Computed values

DFT (r2SCAN) gives Hf₃Zr₂Si₄ [#14] a ρ of 8.52 g cm⁻³, an energy above the lowest-energy combination of other phases of -13 meV per atom, an atomisation energy per atom of 6.38 eV/atom and a density of states at the Fermi level of 0.49 per eV per atom.

r2SCAN+U predicts that SrLaFeO₄ [#129] has a ρ of 6.00 g cm⁻³ and an energy above the lowest-energy combination of other phases of -16 meV per atom.

DFT (r2SCAN) predicts that KAuTe [#194] has a ρ of 6.42 g cm⁻³, an energy above the lowest-energy combination of other phases of -49 meV per atom and an atomisation energy per atom of 2.95 eV/atom.

r2SCAN+rVV10 predicts that Y₃Zr₂Sb₃ [#193] has a ρ of 6.76 g cm⁻³, an energy above the lowest-energy combination of other phases of 31 meV per atom, an atomisation energy per atom of 5.22 eV/atom and a density of states at the Fermi level of 0.52 per eV per atom.